- OsCoSr2O6 (I4/m): r2SCAN density of states within about 0.2 eV of the Fermi energy 0.687 states/eV per atom, spin polarization near the Fermi level 24.81 %, highest spin magnetic moment among all atomic sites 2.789 Bohr magnetons
- Cd2Cu4MnMg (P4/mmm): r2SCAN spectral reflectance at 589 nm 77.18 %, index of refraction at 589 nm 1.265, extinction coefficient at 589 nm 4.127, index of refraction at 193 nm 0.800, extinction coefficient at 193 nm 1.705